r2SCAN meta-GGA predicts that an H atom (neighbours Zn at 1.70 Å (which has 3 O), In at 1.92 Å (5 O); nearest O at 2.62 and 2.91 Å) at an O vacancy holding two H (charge 0; as two H on metals; the missing O was bonded to 2 In and 1 Zn; nearest metals In at 2.0 Å, Zn at 2.1 Å, In at 2.1 Å, Zn at 3.6 Å and Zn at 3.6 Å) in amorphous InGaZnO4 of low density (5.53 g/cm³) (remark: such values missed their lab check, which had only other elements; a learned potential made the glass) has a ²H quadrupole coupling constant C_Q of 0.068 MHz and a η_Q of 0.05.